compound & symmetry & case & method & DOS within ~0.4 eV of E$_{F}$ [states/eV per atom] \\
\hline
Ge$_{2}$Ni$_{3}$Pd$_{3}$Si & P31m, No. 157 & neutral Ge antisite on the Ni site, 27-atom cell & HSE06 & 0.225 \\
tetragonal iron disilicide & - & substitutional Re impurity at the Si site, 1 in 16 & mBEEF & 0.354 \\
CuGeSr & P6$_{3}$/mmc, No. 194 & neutral vacant Ge site, 24-atom cell & HSE06 & 0.348 \\
MgSn2HgTe4 & P2/m & neutral Li interstitial, 32-atom cell & HSE06 & 0.216 \\